compound & space group & method & result \\
\hline
HfTiZnC & R3m & r²SCAN & shortest Ti–C distance 2.13 Å; shortest Hf–C distance 2.25 Å; shortest Ti–Zn distance 2.83 Å \\
Al1 K1 O7 P2 & P2$_{1}$/c, No. 14 & r²SCAN & shortest P–O distance 1.49 Å; shortest Al–O distance 1.85 Å; shortest K–O distance 2.75 Å \\
Br8 Pu1 Rb1 Sn2 & P$\bar{1}$, No. 2 & r2SCAN+U & shortest Sn–Br distance 2.67 Å; shortest Pu–Br distance 2.88 Å; shortest Rb–Br distance 3.36 Å \\
Mn1 Mo1 Ta1 Ti1 & P4mm, No. 99 & r²SCAN & shortest Ti–Mo distance 2.71 Å; shortest Ta–Mo distance 2.73 Å; shortest Ta–Mn distance 2.75 Å \\
Ba2 Ga4 In1 Pt3 & P$\bar{4}$m2, No. 115 & r²SCAN & shortest Pt–Ga distance 2.59 Å; shortest In–Ga distance 2.72 Å; shortest Ba–Ga distance 3.42 Å \\
Cr1 Mn5 V4 & P4/mmm, No. 123 & r²SCAN & shortest V–Mn distance 2.58 Å; shortest Cr–Mn distance 2.63 Å \\
Ag8 Au1 In2 & C2/m, No. 12 & r²SCAN & shortest Ag–In distance 2.87 Å; nearest-neighbour Ag–Ag distance 2.89 Å; shortest Ag–Au distance 2.89 Å \\
SrLaMg2Rh & P4/mmm & r²SCAN & shortest La–Rh distance 2.62 Å; shortest Mg–Rh distance 2.68 Å; shortest Sr–Mg distance 3.74 Å \\
Cl6 Rb1 Sb1 & C2/c, No. 15 & r2SCAN+rVV10 & shortest Sb–Cl distance 2.39 Å; shortest Rb–Cl distance 3.49 Å \\
Pd14 Sb1 Y1 & P4/mmm, No. 123 & r²SCAN & nearest-neighbour Pd–Pd distance 2.77 Å; shortest Pd–Sb distance 2.82 Å; shortest Y–Pd distance 2.83 Å \\
Cl3 I1 W1 & C2/c, No. 15 & r2SCAN+U+rVV10 & shortest W–Cl distance 2.32 Å; shortest W–I distance 2.78 Å \\
Ir1 Pd2 Zr3 & Cmmm, No. 65 & r²SCAN & shortest Zr–Ir distance 2.81 Å; shortest Zr–Pd distance 2.83 Å \\